Crystal & Case & Functional & Remark & d_O-H [Å] & Minimum O–Zn bond length [Å] & Largest bonded O–Zn distance [Å] & H···acceptor distance of the hydrogen bond donated to O [Å] \\
\hline
hydroxyl-covered wurtzite-type ZnO(0001) bearing 5.6 bridge-bonded OH groups per square nanometer & surface O atom (bonded to H and 2 Zn; donating an H bond to O; 0.2 Å above the adsorbate-free surface's top heavy atom; one of 2 alike) beside the adsorbed product of the step OH* + MeSO3H → O3SMe* + H2O, coverage 0.92 per nm² & r2SCAN+rVV10 & the slab has an unscreened polarization field; the product may have lower forms & 0.96 & 1.99 & 2.10 & 2.01 \\